Compound	Space group	Theory	Result
Lu3C2	P-3m1	rev-vdW-DF2	near-Fermi-level density of states (DOS, window half-width ≈ 0.2 eV) 0.549 states/eV per atom
orthorhombic CaPd2Zn2	Fmmm	r²SCAN	near-Fermi-level density of states (DOS, window half-width ≈ 0.4 eV) 0.330 states/eV per atom
tetragonal MgIrZn2	I-4m2	WC	near-Fermi-level density of states (DOS, window half-width ≈ 0.2 eV) 0.359 states/eV per atom; Fermi-surface average of vF 6.491 10⁵ m/s
tetragonal TiMoRu3Co3	P4mm	PET-OMat-S (machine-learned potential)	formation energy -0.12 eV/atom